First-principles data

DyFe2Ge2 in I4/mmm, (001) surface, ending in half a plane of Dy over Ge; DFT-r2SCAN; mean of the two principal surface stresses (tension positive) 1.6 N/m
CaCuAs in No. 194, (10-12) surface plane, CuAs-terminated, with 2 Ca beneath; DFT-r2SCAN; mean of the two principal surface stresses (tension positive) 0.0 N/m
L12 YPd3 in No. 221, (111) surface plane, YPd3-terminated, with YPd3 beneath; DFT-r2SCAN; mean of the two principal surface stresses (tension positive) 1.4 N/m
VAuAl in No. 129, (001) surface plane, Au-terminated, with Al beneath; DFT-r2SCAN; mean of the two principal surface stresses (tension positive) 0.0 N/m
TlCrTe2 in No. 164, (0001) surface plane, terminated by a half layer of Tl, with Te beneath; r²SCAN+rVV10; mean of the two principal surface stresses (tension positive) 0.3 N/m
NiCr2S4 in No. 12, (30-1) surface plane, terminated by 2 S, with NiCr2 beneath; DFT-r2SCAN; mean of the two principal surface stresses (tension positive) 1.1 N/m
TiAsSe in Immm, (010) surface, ending in half a plane of As over TiSe; DFT-r2SCAN; mean of the two principal surface stresses (tension positive) 0.7 N/m
VRh2Zn in No. 47, (011) surface plane, VZn-terminated, with 2 Rh beneath; DFT-r2SCAN; mean of the two principal surface stresses (tension positive) 2.5 N/m
BaYAgSe3 in No. 11, (100) surface plane, Ag-terminated, with Se beneath; r²SCAN+rVV10; mean of the two principal surface stresses (tension positive) 0.6 N/m
Ba4GeSiS8 in No. 26, (110) surface plane, terminated by 2 Ba, with S beneath; r²SCAN+rVV10; mean of the two principal surface stresses (tension positive) 0.1 N/m
KCdGeAs2 in No. 2, (010) surface plane, Cd-terminated, with 2 As beneath; r²SCAN+rVV10; mean of the two principal surface stresses (tension positive) 0.0 N/m
TiRuO4 in No. 65, (010) surface plane, O-terminated, with TiRuO2 beneath; DFT-r2SCAN; mean of the two principal surface stresses (tension positive) 2.2 N/m
SrMg2Au in Cmcm, (100) surface, ending in SrMg2Au over SrMg2Au; DFT-r2SCAN; mean of the two principal surface stresses (tension positive) 0.6 N/m
TaSe4 in No. 124, (210) surface plane, Se-terminated, with Se, Se and Se beneath; DFT-r2SCAN; mean of the two principal surface stresses (tension positive) -0.1 N/m
SnS in No. 36, (150) surface plane, S-terminated, with Sn and S beneath; r²SCAN+rVV10; mean of the two principal surface stresses (tension positive) 0.4 N/m
Sb16Se3 in R-3m, (10-119) surface, ending in Sb16Se3 over Sb16Se3; r²SCAN+rVV10; mean of the two principal surface stresses (tension positive) -0.1 N/m